When O at a subsurface interstitial site of Al-terminated θ-CuAl₂(001) (least strongly bound atom of the O adlayer (9.6 nm⁻², 7 per cell), lowest-energy site at a depth of 2.15 to 5 Å, other adatoms remaining on the surface) is calculated with rev-vdW-DF2 (remark: this method missed its lab check on pure metals; the layer reconstructs the surface, and other reconstructions may be lower; a whole plane shifted sideways, so it may depend on the slab's size), the energy relative to the O adatom is 0.40 eV.
When an interstitial O atom in the subsurface layers of the Ni/Si-terminated NiSi(111) slab (axes b < a < c, the most weakly bound atom of an adsorbed layer of 5.2 O atoms/nm² (4 per cell), with the others left on the surface, most stable site up to 2.15 Å deep) is calculated with rev-vdW-DF2 (remark: this method missed its lab check on pure metals; the layer reconstructs the surface, and other reconstructions may be lower), the energy relative to the O adatom is 1.52 eV.
When interstitial O in the subsurface of Al-terminated Al₃Ta(110) (least strongly bound atom of the O adlayer (10.0 nm⁻², 7 per cell), lowest-energy site at a depth of 2.15 to 5 Å, other adatoms remaining on the surface) is calculated with rev-vdW-DF2 (remark: this method missed its lab check on pure metals; reference state: metastable, as a structure with one of the layer's atoms under the surface lies lower), the energy relative to the O adatom is 1.80 eV.
When interstitial O in the subsurface of Si-terminated CoSi₂(111) (4.0 O/nm² adlayer (2 per cell), weakest-bound atom placed in its most stable position at most 2.58 Å beneath the surface, all others adsorbed) is calculated with BEEF-vdW on rescaled rev-vdW-DF2 geometries (remark: the same calculation in rev-vdW-DF2 missed its lab check on pure metals; the thin clean slab is slightly more stable with its upper planes slid), the energy relative to the O adatom is 1.59 eV.
When subsurface interstitial O under the Si-terminated tetragonal MoSi2(112) surface (the most weakly bound atom of an adsorbed layer of 4.8 O atoms/nm² (4 per cell), with the others left on the surface, most stable site up to 2.15 Å deep) is calculated with BEEF-vdW on rescaled rev-vdW-DF2 geometries (remark: the same calculation in rev-vdW-DF2 missed its lab check on pure metals), the energy relative to the O adatom is 2.36 eV.